Computed values

| compound | space group | method | V/N [A^3/atom] |
|---|---|---|---|
| AuAlS₂ | C2/m, No. 12 | MACE-MPA-0 (machine-learned potential) | 19.9 |
| Li₂PbMnCl₆ | R3̄, No. 148 | r²SCAN | 24.1 |
| Li₂TlAsSe₄ | I4̄2m, No. 121 | HSE | 25.9 |
| V₂MoSi₂ | P4/mbm, No. 127 | PET-MAD-S 1.6 (machine-learned potential) | 13.5 |
| SbSeCl | C2/m, No. 12 | r2SCAN+D3(BJ)-ATM | 27.8 |
| Rb₂TcCl₂I₄ | C2/m, No. 12 | GGA-PBEsol | 33.7 |
| PdIn | Pm-3m | GGA-PBEsol | 17.1 |
| Sr₂Ag₆Sn | P3̄m1, No. 164 | GGA-PBEsol | 22.2 |
| BaCa3Ag4Se2Te2F4 | I4mm | HSE | 20.9 |
| Ge₂Sb₂Se₅ | P3̄m1, No. 164 | rev-vdW-DF2 | 25.1 |
| Au5Ag | P-62m | EAM (force field) | 16.9 |
| CoSbO4 | C2/c | GGA-PBEsol | 11.9 |